Computed values

Calculations on cubic Ti3AlC(110) on tetragonal CuGaS2(110) with r2SCAN+rVV10 yield a shortest nearest-neighbor distance across the interface of 2.35 Å and an interfacial dipole of -1.41 eV.
Calculations on cubic MgSc2S4(100) on tetragonal Si3Ge(110) [diamond structure (100)], fit 2 with r2SCAN+rVV10 yield a shortest nearest-neighbor distance across the interface of 2.25 Å and an interfacial dipole of 1.46 eV.
With r2SCAN+rVV10, we obtain for cubic C(110) on rhombohedral CdCN2(01-12), fit 2 a shortest nearest-neighbor distance across the interface of 1.48 Å.
Calculations on hexagonal PdTe(0001) on rhombohedral ZnPtF6(01-12) with r2SCAN+rVV10 yield a shortest nearest-neighbor distance across the interface of 2.80 Å.
Calculations on tetragonal AlInAs2(112) [zincblende (110)] on cubic MgAl2O4(100), fit 4 with r2SCAN+rVV10 yield a shortest nearest-neighbor distance across the interface of 1.74 Å.
Calculations on hexagonal YCo5(10-10) on cubic Si(100) with r2SCAN+rVV10 yield a shortest nearest-neighbor distance across the interface of 2.19 Å and an interfacial dipole of -0.223 eV.
With r2SCAN+rVV10, we obtain for cubic Al(110) on trigonal Ac2O3(01-11) a shortest nearest-neighbor distance across the interface of 1.79 Å and an interfacial dipole of 2.18 eV.
With r2SCAN+rVV10, we obtain for tetragonal TiAlN2(001) [rock salt (100)] on tetragonal TeO2(101) a shortest nearest-neighbor distance across the interface of 1.86 Å and an interfacial dipole of -1.98 eV.
With r2SCAN+rVV10, we obtain for rhombohedral PtCoO2(0001) on orthorhombic Ca3VN3(010), fit 2 a shortest nearest-neighbor distance across the interface of 2.20 Å and an interfacial dipole of 5.43 eV.
With r2SCAN+rVV10, we obtain for orthorhombic PtSi(100) on trigonal Pd3P2S8(0001) a shortest nearest-neighbor distance across the interface of 2.12 Å and an interfacial dipole of 0.00985 eV.
With r2SCAN+rVV10, we obtain for hexagonal SrAg5(10-10) on trigonal CaMg2N2(0001) a shortest nearest-neighbor distance across the interface of 2.45 Å and an interfacial dipole of 1.16 eV.
With r2SCAN+rVV10, we obtain for P63/mmc Mg(0001) on Ia-3 Gd2O3(110) a shortest nearest-neighbor distance across the interface of 1.96 Å and an interfacial dipole of 2.33 eV.